DFT results

Crystal; Symmetry; Case; Method; Remark; Result
adsorbate-free (100) surface of Si0.5Ge0.5 with p(2×2)-ordered tilted dimers; -; "F atom (in F5W; bonded to W; F-W 1.85 Å; one of 3 alike) of reacted WF6 (split into F5W (on Ge and Si) and F (on Si)), 0.82 nm⁻² coverage"; HSE06 ΔSCF on r²SCAN+rVV10 geometries; "its lab check passed, but had no case like this; one random arrangement of the alloy; other products may be lower; less sure, as electrons probably drifted into a level that the hole pulls down"; EB(F 1s) (adsorbate-free surface E_vac = 0, calibrated to one experimental line) 690.02 eV
clean AlN(10-10) surface; -; "surface N atom (bonded to 3 Al, and to Si of the adsorbate; 0.1 Å above the adsorbate-free surface's top heavy atom) beside reacted SiH3(NiPr2) (split into C6H16NSi (on Al and N) and H (on Al)), 1.08 nm⁻² coverage"; HSE06 ΔSCF on r²SCAN+rVV10 geometries; "its lab check passed, but had no case like this; other products may be lower"; "EB(N 1s) (adsorbate-free surface E_vac = 0, calibrated to one experimental line) 402.18 eV; XPS chemical shift of N 1s from the substrate component 1.06 eV"
reaction Cu(hfac)(vtms)* → Cu(vtms)* + hfac* on Al-terminated θ-CuAl2(001) precovered with 1.6 hfac per nm²; -; 1.83 nm² cell, hfac: hexafluoroacetylacetonate, vtms: vinyltrimethylsilane, SiC5H12; r²SCAN+rVV10//rev-vdW-DF2; "the same calculation in rev-vdW-DF2 missed its lab check on clean surfaces' barriers; the layer rearranges into a higher form than its reference, and a lower one may exist"; transition-state energy relative to the gas-phase reactant -1.79 eV
fluorinated wurtzite ZnO(10-10) slab, 11.9 F per nm²; -; Cl atom (bonded to 2 Zn of the surface) of reacted SiMe3Cl (split into C3H9Si (on F) and Cl (on Zn)), 0.75 nm⁻² coverage; PBEsol ΔSCF on r²SCAN+rVV10 geometries; "not checked against measurements; the surface is metastable, as it has a lower form; other products may be lower"; shift in chlorine 2p3/2 binding energy from that of chlorine bonded to silicon in trimethylchlorosilane (TMCS) vapor -0.22 eV
a-InGaZnO (In:Ga:Zn = 5:1:3); -; "In atom (bonded to 6 O; to 5 O without the defect; 2.70 Å from the defect) at interstitial H (charge -1; as a hydroxyl; nearest metals Zn at 2.4 Å, Zn at 2.5 Å, In at 2.7 Å, In at 3.0 Å and Zn at 3.1 Å)"; LAK on r²SCAN geometries; "such values missed their lab check, which had only other elements; a learned potential made the glass; it may ionize in a larger cell; metals trap two of the electrons, and in HSE06 such forms are almost never as stable as charge +1"; QCC C_Q for In-115 -109 MHz
a-InGaZnO (In:Ga:Zn = 3:1:1); -; "O atom (neighbours Ga at 1.86 Å (which has 4 O), Ga at 2.09 Å (4 O), In at 2.17 Å (6 O), In at 2.33 Å (6 O); 2.36 Å from the defect) at an O vacancy (charge 0; the missing O was bonded to 1 In and 2 Ga; nearest metals In at 1.5 Å, Ga at 1.6 Å, Ga at 2.4 Å, Zn at 2.7 Å and In at 3.4 Å)"; r²SCAN ΔSCF; "not checked against measurements; a learned potential made the glass"; O 1s core-level binding energy shift relative to the O average in the defect-free film 0.54 eV
cubic silver; Fm-3m, No. 225; Sc_Ag at the (111) CTB; r²SCAN (VASP); -; relaxation volume far from the fault -1.8 Å³
Al4 adsorbed on single-layer 1T-HfS2; -; unreacted adsorbed state; DFT-PBEsol; "the same calculation in r2SCAN+rVV10 missed its lab check; the flat form isn't level"; energy of the heaped or upright form relative to the flat-lying form -0.18 eV
baddeleyite-type hafnia; -; C_O-La_Hf associate, at the O site with 3 Hf neighbors (average distance 2.08 Å), spin moment 1 μB in the +2 charge state and 2 μB in the +1 charge state, with the +2 charge state in a metastable structure; r²SCAN + one-dimensional multiphonon theory with HSE06 coupling; "it has rearranged away from the named sites; one charge is never the lowest (negative U); from an extrapolated curve; other routes probably dominate; such values missed their lab check badly, and real capture can be far faster"; electron capture cross section by direct multiphonon emission at 300 K for the defect in charge state +2 3.4e-18 cm²
NiSi; Pnma; C-O pair (C off-centre on a vacant Ni site and O off-centre on a vacant Ni site), MnP type structure, 96-site supercell, 2.78 Å apart, on lattice sites 2.65 Å apart, sharing no host neighbours, C beside 4 Si and 1 Ni, O beside 3 Si; DFT (r2SCAN); -; "shortest oxygen-silicon distance 1.78 angstrom; distance of the oxygen atom from its nominal lattice position 1.16 angstrom"
cleavage of hydrogen from surface-bound CH3CH(CH3)CH3, with CH3CH(CH2)CH3 and H both staying adsorbed, on NiAl(100) terminated by aluminum; -; -; r²SCAN+rVV10//rev-vdW-DF2; the same calculation in rev-vdW-DF2 missed its lab check; "activation energy from the adsorbed reactant 1.06 eV; transition-state energy relative to the gas-phase reactant 0.67 eV"
N on O's site with added H near the interface of amorphous Al2O3 on β-Ga2O3(-201); -; 3.3 Å on the β-Ga2O3 side of interface 1; HISS; "one site in one model; the passivant doesn't stay bonded at the defect; not checked against measurements"; "energy gain on capture of a free H atom (positive if bound) without change of the charge state +3 4.07 eV; energy gain on capture of a free H atom (positive if bound) without change of the charge state +1 4.31 eV"
gas-phase dissociation CrO2H(NMe2) → Cr(O)H(NMe2) + O; -; -; PBE0-D3(BJ)//ωB97X-D3(BJ); "not checked against measurements; the double hybrid and the other functionals disagree"; ΔE_diss(0 K) 4.88 eV
hexagonal tantalum nitride (Ta5N6); P63/mcm, No. 193; F_i center, p(HF) = p(H2) = 1 bar, assuming no compound formation; r²SCAN+rVV10 on rescaled r²SCAN geometries; "not checked against measurements; the real crystal is probably full of vacancies, unlike this ideal one"; "base-10 logarithm of the solid solubility of fluorine at 100 °C in atoms per matrix atom -36.7; base-10 logarithm of the solid solubility of fluorine at 400 °C in atoms per matrix atom -22.6; base-10 logarithm of the solid solubility of fluorine at 800 °C in atoms per matrix atom -16.0"
a-InGaZnO (In:Ga:Zn = 10:1:1); -; "In atom (bonded to 5 O; 2.75 Å from the defect) at an O vacancy holding one H (charge +1; as H on metal; the missing O was bonded to 3 In and 1 Ga; nearest metals Ga at 1.8 Å, In at 2.2 Å, In at 2.5 Å, In at 2.8 Å and In at 3.6 Å)"; DFT (r2SCAN); "such values missed their lab check, which had only other elements; a learned potential made the glass; the structure isn't a minimum in HSE06"; "QCC C_Q for In-115 -188 MHz; electric field gradient asymmetry parameter 0.69"
InMe3 adsorbed on GaN(0001), with three F for every four top Ga atoms; -; coverage 0.95 per nm², reacted: split into InC2H6 (on F and Ga) and CH3 (on Ga), 1 In-C bond opened; r²SCAN+rVV10; the slab has an unscreened polarization field; Ec^nl contribution to E_ads -0.46 eV
SrZrO3 (perovskite, 8 f.u.) with Bi-for-Sr substitution (×2) and Sr vacancy (×1); -; min-energy config. found, stress = 0, SG Pm, axes apc ≤ bpc ≤ cpc; DFT (LDA); the same calculation in PBEsol on the r2SCAN+rVV10 structure missed its lab check; "high-frequency dielectric constant along a 5.16; ε∞ (E ∥ b) 4.87; ε∞ along c 5.01"
Pca2₁ Hf0.5Zr0.5O2 with 12.5% Ti on the cation sites; -; (001) film, -2% biaxial strain, Hf14Zr14Ti4O64 SQS cell, homogeneous polarization switching via the tetragonal phase; DFT (LDA); not checked against measurements; "ΔEsw (switching barrier) 66.5 meV per formula unit; reaction energy of polarization switching, E_final − E_initial, without dopant rearrangement 2.4 meV per formula unit; ½ΔP on switching, c-axis component 65.0 μC cm⁻²"
aqueous [Zr(C7H4O3)(H2O)6]²⁺; -; "square antiprismatic, singlet, ligand bound by 1 carboxyl O and 1 phenolic O; ligand, in any protonation state: salicylate"; B3LYP-D4/C-PCM with no outer waters; -; "r(O–H) for the most positive H 0.972 angstrom; ZPE 649.0 kJ/mol; ligancy of Zr 8"
2-atom ruthenium nucleus on the clean InP(110) surface; -; lowest-energy structure found, surface reactions included; rev-vdW-DF2; "the same calculation in r2SCAN+rVV10 missed its lab check; may include a change of the surface itself; an atom lies within the surface; it reacts with the surface, and a lower structure may well be missing"; Eb = [n E_adatom/slab − E_cluster/slab − (n − 1) E_slab]/n 0.02 eV
amorphous Ga-Zn oxide (Ga:Zn = 1:5); -; "O atom (bonded to 1 Ga and 2 Zn; 2.70 Å from the defect) at an O vacancy with one H 2.3 Å away (charge -1; as H on metal; the missing O was bonded to 1 Ga and 3 Zn; the metals nearest to the vacant site are Zn at 1.3 Å, Ga at 1.5 Å, Zn at 2.0 Å, Zn at 2.4 Å and Zn at 3.5 Å)"; LAK on r²SCAN geometries; "such values missed their lab check; a learned potential made the glass; metals trap two of the electrons, and in HSE06 such forms are almost never as stable as charge +1"; ¹⁷O C_Q 4.82 MHz
orthorhombic magnesium zinc oxide (MgZnO2); Pmc21, No. 26; Bi_Mg center, chemically ordered alloy; DD-RSH-CAM; this charge state isn't settled; "nearest-neighbour Bi–O distance, charge state +3 1.96 angstrom; displacement of Bi from the lattice site in charge state +3 0.11 angstrom; nearest-neighbour Bi–O distance, charge state +2 2.07 angstrom; displacement of Bi from the lattice site in charge state +2 0.04 angstrom"
reaction Ru(CH3)Cp(CO)2* + H* → RuCp(CO)2* + CH4* on Ru(0001) precovered with 10.1 H per nm²; -; supercell area of 1.59 nm²; rev-vdW-DF2; "this method missed its lab check on clean surfaces' barriers; the search may have missed a lower arrangement of the layer"; energy barrier measured from the isolated adsorbed reactants 1.17 eV
ZnTe; F-43m; P on Te's site next to a vacancy of Te, in its lowest form at each charge; DD-r²SCAN; not checked against measurements; "minimum principal component of the elastic dipole tensor, charge state +1, Fermi level at the valence band maximum (positive for expansion) 1.3 eV; middle eigenvalue of the elastic dipole tensor, charge state +1, EF at the valence band maximum (positive for lattice expansion) 1.4 eV; largest principal elastic dipole component, q = +1, Fermi level referenced to and set at the VBM (positive sign for lattice dilation) 2.6 eV"